Simulation summary

a-InGaZnO (In:Ga:Zn = 2:1:2), O atom (neighbours Zn at 1.96 Å (which has 4 O), Zn at 2.06 Å (5 O), In at 2.11 Å (4 O), In at 2.17 Å (6 O)), pristine structure from quench run 1, 1 eV line broadening, absolute energy scale set by the measured peak of ZnO
functional: LAK with a full core hole on r²SCAN geometries
remark: not checked against measurements; a learned potential made the glass
O K-edge peak absorption cross section (single peak): 1.26 Mb

a-InGaZnO (In:Ga:Zn = 3:1:1), O atom (neighbours Ga at 1.88 Å (which has 4 O), In at 2.13 Å (5 O), In at 2.20 Å (5 O), In at 2.59 Å (4 O); 2.74 Å from the defect) at an O vacancy (charge 0; the missing O was bonded to 2 In and 1 Zn; nearest metals In at 2.0 Å, Zn at 2.1 Å, In at 2.6 Å, In at 2.7 Å and Ga at 3.4 Å), 1 eV broadening, energies calibrated against the measured ZnO peak
functional: LAK with a full core hole on r²SCAN geometries
remark: not checked against measurements; a learned potential made the glass; it may ionize in a larger cell
absolute height of the 1st of 3 peaks in the oxygen K-edge absorption spectrum: 1.06 Mb
oxygen K-edge photoabsorption cross section at peak 2 of 3: 0.63 Mb
σ_peak (O K-edge XAS, peak 3 of 3): 0.34 Mb

amorphous InGaZnO4, O atom (neighbours Ga at 1.82 Å (which has 4 O), Ga at 1.86 Å (4 O), In at 2.06 Å (6 O)), defect-free, quenched sample 3, 1 eV broadening, energy scale calibrated to ZnO's measured peak
functional: r²SCAN with a full core hole
remark: not checked against measurements; a learned potential made the glass
absolute height of the 1st of 2 peaks in the oxygen K-edge absorption spectrum: 1.15 Mb
oxygen K-edge photoabsorption cross section at peak 2 of 2: 0.39 Mb

amorphous In-Ga-Zn oxide (In:Ga:Zn = 10:1:1), mean spectrum of 32 random O atoms, defect-free, 1 eV broadening, energy scale calibrated to ZnO's measured peak
functional: r²SCAN with a full core hole
remark: not checked against measurements; a learned potential made the glass
absolute height of the 1st of 2 peaks in the oxygen K-edge absorption spectrum: 0.90 Mb
oxygen K-edge photoabsorption cross section at peak 2 of 2: 0.70 Mb